According to AM05, the S$_\text{N}$ defect in titanium niobium nitride (TiNbN$_2$) (I4$_1$/amd) (6.25% S doping) has a near-Fermi-level density of states (DOS, window half-width ≈ 0.4 eV) of 0.420 states/eV per atom.
At the HSE06@PBE level, Pb2WMoO8 (C2) shows a theoretical largest energy gap near the Fermi level of 4.351 eV and a theoretical E$_{LUMO}$ − E$_{HOMO}$ of 4.351 eV.
According to PBE, the (0001) facet of potassium phosphide (P6$_3$/mmc) (film thickness 5.1 Å) has a mean nearest-neighbour distance of 3.422 Å, a slab thickness between the outermost nuclei of 3.533 Å and a min. internuclear distance of 3.312 Å.
According to r²SCAN+rVV10, manganese(II) bromide (C2/m) has an a of 6.639 Å, a b of 3.833 Å and a lattice parameter c of 6.642 Å.
At the r2SCAN level, the (11$\bar{2}$0) facet of W-Ag compound W$_2$Ag (P$\bar{3}$m1) (film thickness 6.9 Å) shows a near-Fermi-level density of states (DOS, window half-width ≈ 0.2 eV) of 0.843 states/eV per atom.
At the PET-OMAD-S (machine-learned potential) level, ordered Mg$_{0.5}$Zn$_{0.5}$S$_{0.75}$Se$_{0.25}$ (P3m1) shows an E$_f$ of -1.07 eV/atom.
According to PBEsol, the (110) surface of Fe2CoAl (P4/mmm) (7.7 Å film) has a total magnetic moment per atom of 1.51 μB per atom.
According to HSEsol, the (100) facet of AuPS$_4$ (I$\bar{4}$) (film thickness 9.8 Å) has a theoretical band gap of 1.38 eV.